First-principles data

| crystal | symmetry | theory | shear modulus [GPa] | Young's modulus [GPa] |
|---|---|---|---|---|
| protactinium zirconium arsenide (PaZrAs2) | R-3m | r2SCAN meta-GGA | 49.5 | 130 |